Simulation summary

Calculations on the (110) surface of InBi [F-43m] (9.7 Å film) with PBE yield an EA of 3.97 eV. Calculations on the monoclinic WTi5C6 (1 0 0) surface [No. 12] (19.2 Å film) with r²SCAN yield an E_surf of 1.77 J m⁻². Calculations on the B2 PdAl (1 1 0) surface (6.5 Å film) with PBE yield a DOS near EF (about ±0.2 eV) of 0.416 states/eV per atom. With PBE, we obtain for the rhombohedral ordered Mg0.5Zn0.5O (11-20) surface [No. 166] (9.0 Å film) (remark: doubtful: it includes the strain energy of another functional's geometry) an E_surf of 1.67 J m⁻². With PBEsol, we obtain for neutral Zn on the Ga site in tetragonal ZrZn2Ga [No. 123] (32-atom cell) an average outward relaxation of the first-neighbor shell around the defect of -0.017 angstrom and a max. displacement of host atoms of 0.038 angstrom. Calculations on Ge2SnN4 [R3m] with PBE yield an electron effective mass of 0.12 m0. Calculations on the MgGeO3 ilmenite (0001) surface (4.6 Å film) with PBE yield an average nearest-neighbour interatomic distance of 1.914 angstrom, a slab thickness between the outermost nuclei of 3.087 angstrom and a minimum nearest-neighbour distance of 1.914 angstrom. With PBEsol, we obtain for the orthorhombic GaAl2As3 (0 0 1) surface [No. 71] (5.6 Å film) a DOS near EF (about ±0.2 eV) of 0.634 states/eV per atom.